Simulation summary

r2SCAN predicts that Bi substituting for Ge (next to 6 Hf and 3 Pd) in HfPdGe (space group P31m) (1 in 9) has a DOS within ~0.4 eV of E_F of 0.318 states/eV per atom.
r2SCAN+rVV10 predicts that NbCoP (space group P31m) has a DOS within ~0.4 eV of E_F of 0.708 states/eV per atom.
PBEsol gives a neutral vacant Fe site (site 1 of 3) in Fe3 O12 Ru1 Sr4 (space group P4/mmm, No. 123) (40-atom cell) (remark: doubtful: the cells may be in different spin or electronic states, so their differences needn't come from the stated change) a DOS within ~0.4 eV of E_F of 0.360 states/eV per atom, a DOS spin polarization near E_F of 29.74 % and a total spin moment per cell of 20.45 Bohr magnetons.
HSE06 gives the (110) surface plane of B2 Cr1 W1 (space group I4_1md, No. 109) (6.4 Å film) a DOS within ~0.4 eV of E_F of 0.347 states/eV per atom.
LDA gives molybdenum mononitride (MoN) (space group P31c, No. 159) a DOS within ~0.4 eV of E_F of 0.387 states/eV per atom.
HSE06 gives Ta11Mo5 (space group Pm) a DOS within ~0.4 eV of E_F of 0.858 states/eV per atom.
LDA gives a neutral vacant Sn site in Ge1 Pb1 Si5 Sn1 (space group Cm, No. 8) (32-atom cell) a DOS within ~0.4 eV of E_F of 0.262 states/eV per atom.
N12 gives Ge3 Ni4 Pd2 Pt2 Si1 (space group Pm, No. 6) a DOS within ~0.4 eV of E_F of 0.232 states/eV per atom.
GFN1-xTB (tight binding) gives C6 Si5 W1 (space group P2, No. 3) a DOS within ~0.4 eV of E_F of 0.438 states/eV per atom.
r2SCAN+SOC predicts that substitutional Cd on the Pd site in Al7 Pd2 Y3 (space group R-3m, No. 166) (1 in 8) has a DOS within ~0.4 eV of E_F of 0.434 states/eV per atom.
r2SCAN gives Pd substituting for Pt in Ir2Rh9Pt (space group P4/mmm) (1 in 4) a DOS within ~0.4 eV of E_F of 1.259 states/eV per atom.
HSE06 gives Au3 Ga4 Mg1 Sr2 (space group P-4m2, No. 115) a DOS within ~0.4 eV of E_F of 0.408 states/eV per atom.
r2SCAN predicts that Ge1 Mn1 Y1 (space group Pnma, No. 62) has a DOS within ~0.4 eV of E_F of 0.620 states/eV per atom and a maximum spin magnetic moment on a single atom of 3.931 Bohr magnetons.
PBEsol gives Li8 O6 Ta1 (space group R-3, No. 148) a DOS within ~0.4 eV of E_F of 0.342 states/eV per atom.
r2SCAN predicts that a neutral Pt-on-Y antisite (6-fold site) in Y2Pt5Cu5 (space group Pmmm) (24-atom cell) has a DOS within ~0.4 eV of E_F of 0.485 states/eV per atom.
PBEsol gives substitutional Si on the Al site in Al2 Cu1 Mn1 Pt2 Ti2 (space group P-4m2, No. 115) (1 in 8) a DOS within ~0.4 eV of E_F of 0.641 states/eV per atom.